{"compound": "monoclinic Zn3Te2Se (010)", "space_group": "Cc", "system": "top layer Zn2TeSe, then Zn", "method": "r²SCAN+rVV10", "direction-averaged surface stress (tensile positive) [N/m]": 0.2}
{"compound": "trigonal IrBaSbO6 (10-10)", "space_group": "P312", "system": "top layer half a plane of BaO2, then Sb and, on the other side, top layer half a plane of BaO2, then Ir", "method": "r²SCAN", "surface energy averaged over both terminations [J/m²]": 1.02, "mean surface stress (fxx + fyy)/2 (tension positive) [N/m]": -0.1}
{"compound": "CsSi(P2O7)F", "space_group": "P21", "system": "(100) surface, ending in O over F, O and Si, from the bulk band edges", "method": "r²SCAN", "E_vac − E_CBM [eV]": 2.19}
{"compound": "baddeleyite-type HfO2", "system": "pair made of a substitutional Si impurity at the Hf site and a substitutional S impurity at the O site (SiHf–SO)", "method": "r²SCAN", "remark": "S_O–Si_Hf(+4) has rearranged away from the named sites; a level of S_O–Si_Hf may be missing", "association energy for S_O[4+] + Si_Hf[0] -> (S_O-Si_Hf)[4+] (energy released on pairing) [eV]": 3.51}
{"compound": "orthorhombic In2Se3", "space_group": "Imm2", "system": "substitutional Zr impurity at the In site (ZrIn), in the growth that favours it most", "method": "r²SCAN+rVV10 with HSE06 band edges", "E_f(q = +1, EF = E_VBM) [eV]": 0.98, "E_f(q = 0, EF = E_VBM) [eV]": 2.10, "E_f(q = -1, EF = E_VBM) [eV]": 3.64}
{"compound": "NbP2S8", "space_group": "P-4n2", "system": "(001) surface, ending in S over 2 S, P and S, from the bulk band edges", "method": "r²SCAN", "ionisation energy [eV]": 5.79}
{"compound": "monoclinic ZnGaInO4", "space_group": "P2/m", "system": "pair made of a H interstitial and a H interstitial (H_i–H_i), an ordered alloy", "method": "HSE", "remark": "shallow levels aren't counted", "sole stable charge state q [e]": 2}
{"compound": "triclinic IrY6I10 (001)", "space_group": "P-1", "system": "top layer I, then I and I, from the bulk band edges", "method": "r²SCAN+rVV10", "E_vac − E_CBM [eV]": 3.91}
{"compound": "cubic RuFeTiSi", "space_group": "F-43m", "system": "substitutional Ge impurity at the Si site (GeSi), in the growth that favours it most", "method": "r²SCAN with HSE06 band edges", "E_f(q = 0, EF = E_VBM) [eV]": 0.35}
{"compound": "monoclinic Ga2BaSi2O8", "space_group": "C2/c", "system": "substitutional N impurity at the O site (NO), site 8f at 0.14 0.12 0.73", "method": "r²SCAN with HSE06 band edges", "ZPL energy for hole capture by the -1 charge state [eV]": 3.16, "reorganisation energy λ for hole capture by a centre of charge -1 [eV]": 1.22, "mean phonon energy of the q → q + 1 hole-capture transition with q = -1 [meV]": 72, "lower-bound estimate of the Huang–Rhys parameter S for hole trapping in charge state -1": 16.9, "classical hole capture barrier from the configuration coordinate diagram (initial charge -1) [eV]": 0.76, "luminescence band maximum for radiative capture of a hole by the defect with charge -1 [eV]": 1.93}
{"compound": "anatase TiO2", "system": "pair made of a substitutional Y impurity at the Ti site and a substitutional Nb impurity at the Ti site (YTi–NbTi)", "method": "r²SCAN", "remark": "the host may rearrange around Nb_Ti–Y_Ti(+2)", "(2+/1+) charge transition level above the VBM [eV]": 0.09}
{"compound": "RbMgCl3", "space_group": "P63/mmc", "system": "(10-11) surface, ending in Rb (out of RbCl) over RbCl3, RbCl and Mg, from the bulk band edges", "method": "r²SCAN+rVV10", "ionisation energy [eV]": 6.35}
{"compound": "monoclinic Sn2MgF6 (011)", "space_group": "P2_1/c", "system": "top layer F, then Sn, from the bulk band edges", "method": "r²SCAN", "ionisation energy [eV]": 7.35}
{"compound": "Sr3B6O11F2", "space_group": "P21", "system": "Cl on O's site, site 2a at 0.05 0.48 0.45", "method": "r²SCAN with HSE06 band edges", "ZPL energy for hole capture by the -1 charge state [eV]": 4.30, "reorganisation energy λ for hole capture by a centre of charge -1 [eV]": 2.23, "mean phonon energy of the q → q + 1 hole-capture transition with q = -1 [meV]": 94, "lower-bound estimate of the Huang–Rhys parameter S for hole trapping in charge state -1": 23.9, "classical hole capture barrier from the configuration coordinate diagram (initial charge -1) [eV]": 0.48, "luminescence band maximum for radiative capture of a hole by the defect with charge -1 [eV]": 2.06}
{"compound": "Ag3FeF8", "space_group": "P1", "system": "(110) surface, ending in 2 F over F and F, from the bulk band edges", "method": "HSE", "ionisation energy [eV]": 9.76}
{"compound": "baddeleyite (ZrO2)", "system": "substitutional Sr impurity at the Zr site (SrZr)", "method": "HSE", "remark": "shallow levels aren't counted", "min. stable charge state [e]": -2}
{"compound": "monoclinic SmKP4O12 (010)", "space_group": "C2/c", "system": "top layer 2 O, then 2 O", "method": "r²SCAN", "γ_surf [J/m²]": 0.51}
{"compound": "cubic InNa (100)", "space_group": "Fd-3m", "system": "top layer half a plane of InNa, then InNa", "method": "r²SCAN", "work function Φ [eV]": 3.15}
{"compound": "trigonal Se", "system": "substitutional O (OSe)", "method": "r²SCAN+rVV10 with HSE06 band edges", "(0/1-) charge transition level above the VBM [eV]": 1.02, "(0/1-) charge transition level below the CBM [eV]": 0.55, "(1-/2-) charge transition level above the VBM [eV]": 1.27, "(1-/2-) charge transition level below the CBM [eV]": 0.30}
{"compound": "tetragonal ZnCdGe2As4", "space_group": "I-4", "method": "r²SCAN", "ΔE_hull [meV/atom]": 10, "E_coh [eV per atom]": 2.90, "density [g/cm³]": 5.41}
{"compound": "orthorhombic WCs2S4 (100)", "space_group": "Pnma", "system": "top layer CsS2, then S, half a plane of W and CsS, from the bulk band edges", "method": "r²SCAN+rVV10", "E_vac − E_CBM [eV]": 3.47}
{"compound": "rhombohedral Ga2MnMgO6 (10-17)", "space_group": "R3", "system": "top layer O, then Ga (out of MgGa), O and GaO, from the bulk band edges", "method": "HSE", "E_vac − E_CBM [eV]": 4.67}
{"compound": "4H-SiC", "system": "pair made of a substitutional Ti impurity at the Si site and a substitutional P impurity at the C site (TiSi–PC)", "method": "HSE", "total magnetisation (charge state +1) [μ_B]": 0, "total magnetisation (charge state 0) [μ_B]": 1}
{"compound": "Ba3TiS5", "space_group": "I4/mcm", "system": "(110) surface, ending in Ba2S2 over Ba, from the bulk band edges", "method": "r²SCAN+rVV10", "E_vac − E_CBM [eV]": 3.07}